GaN(0001), with three Cl for every four top Ga atoms, top Ga atom (originally bonded to 3 N and 2 Cl) carrying 2 CH3COO (the surface has 2 Cl fewer), 1.05 nm² cell / r2SCAN+rVV10 (remark: a state may be metastable; the polar slab has an unscreened field) / Bader charge of the Ga atom 1.85 e / total Bader charge of the ligands -1.31 e / outward displacement of the Ga atom 2.99 Å / length of the Ga atom's shortest bond to the surface 2.21 Å / number of the Ga atom's remaining bonds to the surface 1
monoclinic ZrO2 (space group P21/c), Ir on Zr's site, charge 0, spin 1/2, about C1 symmetry, nucleus: Ir with 6 O at 1.94 to 2.12 Å, part of the defect and with the most spin / HSE / net spin on the atom (in its Voronoi cell) 0.751 electrons / net s spin on the atom (in its PAW sphere) 0.056 electrons / net p spin on the atom (in its PAW sphere) 0.006 electrons / net d spin on the atom (in its PAW sphere) 0.736 electrons / net f spin on the atom (in its PAW sphere) 0.001 electrons
clean (0001) surface of β-Si3N4, O atom (in C12H9Co2O6; bonded to C, and to Si of the surface; O-C 1.23 Å, O-surface Si 1.74 Å) of reacted dicobalt hexacarbonyl tert-butylacetylene (split into C12H9Co2O6 (on N and Si) and H (on N)), 0.67 nm⁻² coverage / HSE06 ΔSCF on r2SCAN+rVV10 geometries (remark: its lab check passed, but had no case like this; the surface is metastable, as it has a lower form; other products may be lower) / core-level O 1s binding energy (from the vacuum level of the adsorbate-free surface, calibrated to one measured line) 539.02 eV
tetragonal Ta2Si (space group #140), unsupported (110) film with a thickness of 0.29 nm, made, 3-atomic-layer slab, both surfaces Ta-terminated, unrelaxed spacing of 0.75 Å to the subsurface Si layer, T = 300 K, transport along [1-1-1] / PBEsol on rescaled r2SCAN geometries (remark: not checked against measurements; the relaxation wasn't fully converged; functionals differ widely on its moments) / ballistic conductance per width 4.58 G₀/nm / ballistic conductance per cross-sectional area 1.23 ×10¹⁵ S/m² / ratio to the bulk's ballistic conductance per area 2.77 / ratio to the bulk's conductivity (at the same constant relaxation time) 2.89
single Zr adatom on the Al(110) surface / GGA-PBEsol (remark: the same calculation in r2SCAN+rVV10 missed its lab check on barriers; the adatom is metastable, as it's lower once it enters or rearranges the surface) / hopping diffusion barrier in the second easiest direction 2.078 eV / barrier for exchange with a surface atom 0.070 eV
bulk SiGe (F-43m) in which Be substitutes for 6.25% of the Si (N_Be = 1.5×10²¹ cm⁻³), ordered-alloy model without spin-orbit coupling, periodic arrangement of neutral dopant atoms, undoped bulk r2SCAN cell dimensions / r²SCAN (remark: the same calculation in HSE06 missed its lab check) / calculated change in the band gap on doping (between the host-like band edges) -0.112 eV
Ti3SiC2 (space group P63/mmc), Ta migration by the vacancy mechanism, starting from Ta on Si's site and a vacancy of Si, whose lowest pair has Ta moved to Ti's site / r²SCAN (remark: this method missed its lab check) / activation energy of diffusion at a fixed vacancy concentration 1.25 eV
gas-phase dissociative ionization e⁻ + SbCl2(NEtMe) → SbCl2 + NEtMe⁺ (rearranged) + 2 e⁻ / r2SCAN-D4//ωB97X-D3(BJ) (remark: not checked against measurements) / thermochemical threshold energy at 0 K 7.53 eV